Computed values

| Formula | System | Method | Remark | Activation energy from the adsorbed reactant [eV] |
|---|---|---|---|---|
| Ru(acac)2(CO)2* ⟶ Ru(CH3C(O)CHC(CH2)O)(acac)(CO)2* + H* over Ru(0001) at a precoverage of 13.2 Al nm⁻² | 1.59 nm² cell, acac: acetylacetonate | RPBE//rev-vdW-DF2 | the surface itself rearranges; the search may have missed a lower arrangement of the layer | 1.38 |